r²SCAN predicts that RbLi3O2 (space group C2/m, No. 12) has a ρ of 3.22 g/cm³, an energy relative to competing phases of 49 meV atom⁻¹ and a cohesive energy E_c of 3.56 eV per atom.

r²SCAN predicts that TlCuSnS3 (space group Cmcm, No. 63) has a ρ of 6.05 g/cm³, an energy relative to competing phases of 65 meV atom⁻¹, a cohesive energy E_c of 3.43 eV per atom and a D(E_F) of 0.25 per eV per atom.

r²SCAN+rVV10 predicts that TaNS (space group Pmmn, No. 59) has a ρ of 7.26 g/cm³ and a cohesive energy E_c of 6.57 eV per atom.

r²SCAN predicts that PtCd2 (space group Fm-3m, No. 225) has a ρ of 10.74 g/cm³, a cohesive energy E_c of 2.90 eV per atom and a D(E_F) of 0.282 per eV per atom.

r²SCAN gives BaUO2Br6 (space group P1, No. 1) a ρ of 4.40 g/cm³ and a cohesive energy E_c of 4.06 eV per atom.

r²SCAN+rVV10 predicts that calcium silicon nitride (space group Pna21, No. 33) has a ρ of 3.25 g/cm³, an energy relative to competing phases of 10 meV atom⁻¹ and a cohesive energy E_c of 5.64 eV per atom.

r²SCAN+U gives trilithium niobate (space group P2/c, No. 13) (spin-paired calculation) a ρ of 3.97 g/cm³.

r²SCAN+rVV10 gives Sc3RhO6 (space group C2/m, No. 12) a ρ of 4.75 g/cm³ and a cohesive energy E_c of 6.54 eV per atom.

r²SCAN+rVV10 gives NaVSb2 (space group P-6m2, No. 187) a ρ of 5.54 g/cm³, an energy relative to competing phases of 71 meV atom⁻¹, a cohesive energy E_c of 3.20 eV per atom and a D(E_F) of 0.44 per eV per atom.

r²SCAN gives K2Pd3S4 (space group Fddd, No. 70) a ρ of 4.13 g/cm³, an energy relative to competing phases of -33 meV atom⁻¹ and a cohesive energy E_c of 3.71 eV per atom.

r²SCAN gives CsRb(N3)Br (space group P4/nmm) a ρ of 3.53 g/cm³, an energy relative to competing phases of 16 meV atom⁻¹ and a cohesive energy E_c of 3.64 eV per atom.

r²SCAN+rVV10 predicts that ZnTlP (space group P63/mmc, No. 194) has a ρ of 7.23 g/cm³, an energy relative to competing phases of 64 meV atom⁻¹, a cohesive energy E_c of 2.65 eV per atom and a D(E_F) of 0.09 per eV per atom.